First-principles data

formula  symmetry  case  functional  remark  result
clean AlN(0001)-(2×2) surface with Al adatoms  -  reaction Si2H6(g) → SiH3* + SiH3* (dissociative adsorption; SiH3 goes to the Al adatom and SiH3 to the Al rest atom) at an adatom and the nearest rest atom (bare Al and bare Al), 1.00 nm² cell  r2SCAN+rVV10  this method missed its lab check on barriers; one fragment hasn't reached its own site; other bonds change too; the product isn't quite the equation's; the saddle may be that of another motion  activation energy of the backward reaction 1.06 eV
HfSiO4  I41/amd  Y on Hf's site next to a vacancy of O, charge 0, spin 1/2, about Cs symmetry, nucleus: Y with 7 O at 2.17 to 2.36 Å, part of the defect, 3.66 Å from the atom with the most spin  r2SCAN on HSE06 geometries  this charge is never the stable one  Voronoi atomic spin population ρ 0.063 electrons
single Ar atom on free-standing 1H-WSe2 (monolayer), two Se vacancies, one per face, at the shortest possible distance  -  -  r2SCAN+rVV10  bonds of the sheet break open; new bonds form within the sheet  change in zero-point energy on going from the free gas to the transition state for passing through 0.025 eV
cubic diamond (C)  -  (N_C–S_C) defect complex, charge +2, spin 1/2, about C3v symmetry, nucleus: C with 3 C at 1.52 to 1.53 Å and 1 S at 1.68 Å, 2.95 Å from the atom with the most spin, mean of 3 alike  HSE06  -  principal ¹³C hyperfine coupling constant of smallest magnitude -3.73 MHz; intermediate-magnitude principal value of the ¹³C hyperfine tensor -7.81 MHz; largest-magnitude principal value of the ¹³C hyperfine tensor -8.23 MHz; core polarisation term of the ¹³C isotropic HFCC 1.13 MHz
Al(111) (clean surface)  -  N atom (bonded to 2 C and Hf, and to Al of the surface) of intact adsorbed HfCp(NMe2)3, coverage 0.91 per nm²  r2SCAN ΔSCF on r2SCAN+rVV10 geometries  not checked against measurements; the hole is probably overscreened in this small cell  core-level N 1s binding-energy shift (relative to N bonded to 2 C and Hf in gaseous HfCp(NMe2)3, a mean over 3 such atoms, after adding the adsorbate-free surface's work function) 0.59 eV; final-state (screening) part of the N 1s shift (relative to N bonded to 2 C and Hf in gaseous HfCp(NMe2)3, a mean over 3 such atoms, after adding the adsorbate-free surface's work function) -1.87 eV
Si  -  (Au_Si–Fe_i) defect complex, in its lowest form at each charge  r2SCAN  the spin is unsure  lowest principal elastic dipole moment at charge -1 and EF = Ev (positive sign: defect expands the lattice) 2.0 eV; P2 (principal elastic dipole components ordered P1 ≤ P2 ≤ P3, positive = expansive), q = -1, EF = E_VBM 4.3 eV; P_max(q = -1, EF = E_VBM), largest eigenvalue of the elastic dipole tensor (positive = expansion) 5.4 eV
dissociation of adsorbed Al(CH3)3 into adsorbed Al(CH3)2 and CH3 on the Al/Ni-terminated NiAl(110) surface already bearing 5.3 CH3 per nm²  -  0.94 nm² cell  harmonic transition-state theory on r2SCAN+rVV10//rev-vdW-DF2  the same calculation in rev-vdW-DF2 missed its lab check on clean surfaces' barriers; the saddle has no imaginary mode on a rigid slab  log₁₀(k_−1/s⁻¹), reverse step, per site with θ = 1 for each reacting adsorbate, T = 300 °C 7.5
amorphous InGaZnO_x (In/Ga/Zn molar ratio 2/1/1)  -  Ga atom (neighbours O at 1.79, 1.82 and 1.84 Å; H at 1.73 Å; nearest metal Zn at 3.15 Å; 1.73 Å from the defect) at an O vacancy holding one H (charge 0; as H on metal; the missing O was bonded to 2 In and 1 Ga; nearest metals In at 1.7 Å, Ga at 2.0 Å, In at 2.2 Å, Zn at 3.8 Å and In at 3.9 Å)  HSE06 on r2SCAN geometries  not checked against measurements; a learned potential made the glass; it may ionize in a larger cell; this method's Ga and In couplings were 30 to 70% too small in two measured radicals; the isotropic part lacks core polarization; this form is never the stable one in HSE06  ⁶⁹Ga isotropic hyperfine coupling constant 167 MHz; ⁶⁹Ga principal hyperfine coupling (smallest in magnitude) 148 MHz; intermediate-magnitude ⁶⁹Ga A-tensor principal component 149 MHz; largest-magnitude principal value of the ⁶⁹Ga hyperfine tensor 206 MHz
crystalline InGaZnO4 (R3m) at a substitutional Re doping level of 1.4×10²¹/cm³ (Zn-site fraction 11.1%)  -  crystal with Ga and Zn in separate layers, periodic array of neutral dopants, at the undoped r2SCAN lattice, site symmetry 1  r2SCAN  not checked against measurements; another form is close in energy, and other methods may prefer it  total magnetic moment per dopant 3.96 Bohr magnetons; average relative change in lattice parameter for an unconstrained cell 0.443 %; lattice strain Δc/c₀ at zero stress 0.105 %; strain ⊥ c expected on cell optimisation 0.612 %; dopant lattice expansion coefficient β = (Δa/a)/N 3.25 Å³; theoretical bandgap variation arising from impurity-induced lattice strain alone -0.043 eV
As vacancy in the interfacial region of pseudomorphic In0.5Al0.5As on In0.5Ga0.5As(001)  -  2.2 Å into the In0.5Al0.5As from interface 1, at a site bonded to 2 Al + 2 In  HSE06  one site in one model; one charge is only metastable; includes a wider rearrangement of the stack; this method missed its lab check  (-1/-2) charge transition level above the VBM of In0.5Ga0.5As 1.29 eV; EC − Et (-1/-2, In0.5Ga0.5As) -0.77 eV; (-1/-2) charge transition level above the VBM of In0.5Al0.5As 1.51 eV; EC − Et (-1/-2, In0.5Al0.5As) -0.18 eV
a-InZnO (In:Zn = 1:1)  -  O atom (bonded to 4 In at 2.08 to 2.44 Å), defect-free, quenched sample 7  r2SCAN with semicore states  such values missed their lab check; a learned potential made the glass  NQCC C_Q for ¹⁷O -2.09 MHz
α-cristobalite SiO2(101) with a single-silanol surface concentration of 4.9 × 10¹⁴ cm⁻²  -  reaction O-H* + AlH3(NEtMe2) → O-AlH2(NEtMe2)* + H2 (first ligand exchange), 1.63 nm² cell  RPBE//r2SCAN+rVV10  not checked against measurements  initial-state adsorption energy ΔE_ads (negative if energetically favourable) -0.13 eV; ΔE from infinitely separated reactants to infinitely separated products -1.33 eV; relative energy of the adsorbed product state before desorption (separated reactants = 0) -1.31 eV; E_des of the gas-phase product -0.01 eV
GeS2 in the amorphous state  -  reaction Ge-S + H2 → Ge-H + H-S of one molecule with one Ge-S bond, at one 2.22 Å bond picked as typical, with the attacked Ge bonded to 4 S, and the leaving S to 2 Ge at an angle of 106° to the bond  r2SCAN+rVV10  not checked against measurements; a learned potential made the glass  energy of the molecular precursor state relative to the gas-phase molecule plus the empty glass -0.08 eV
InGaZnO4 (amorphous, quench rate = 270 K/ps)  -  In atom (bonded to 5 O; 3.32 Å from the defect) at an O vacancy with one H 4.0 Å away (charge -1; as H on metal; the missing O was bonded to 2 In and 1 Ga; the metals nearest to the vacant site are Zn at 1.7 Å, In at 2.0 Å, In at 2.5 Å, Zn at 3.0 Å and Ga at 3.5 Å)  r2SCAN  such values missed their lab check, which had only other elements; a learned potential made the glass; it may ionize in a larger cell; metals trap two of the electrons, and in HSE06 such forms are almost never as stable as charge +1  ¹¹⁵In quadrupole coupling C_Q (eQV_zz/h) 222 MHz; electric-field-gradient (EFG) asymmetry η 0.62
O interstitial defect near the Al2SiO5–GaN(0001) interface  -  0.0 Å into the amorphous Al2SiO5 from interface 2, the N face, (000-1), of GaN against Al2SiO5, bonded to 1 Al + 3 Ga at charge +2, bonded to 1 Ga + 2 Si at charge -2  HSE06  one site in one model; a metastable level; this method missed its lab check; includes rebonding  Franck–Condon (vertical) charge transition level, -1 → -2, above the GaN valence band edge 3.80 eV; lattice relaxation energy following the vertical -1 → -2 transition 1.52 eV; Franck–Condon (vertical) charge transition level, -2 → -1, above the GaN valence band edge 1.09 eV; lattice relaxation energy following the vertical -2 → -1 transition 1.19 eV; ΔQ between the relaxed geometries of charge states -1 and -2 5.8 amu^½ Å
SiO2/Si3N4 interface  -  N atom (bonded to 1 H at 1.01 Å and 2 Si at 1.71 to 1.75 Å; 5.1 Å from the defect's centre; 2.9 Å into the amorphous Si3N4 from the other interface) at an N vacancy (charge -1; 5.8 Å into the amorphous Si3N4 from the interface) in a stack  PBEsol ΔSCF on HSE06 geometries  atoms' shifts narrowly missed their lab check; one small model of the interface; a lower structure may be missing  N 1s core-level shift relative to the same atom in the defect-free structure -0.16 eV; initial-state N 1s binding energy shift relative to the same atom in the defect-free structure -0.14 eV; final-state relaxation contribution to the N 1s BE shift vs. the same atom with no defect -0.02 eV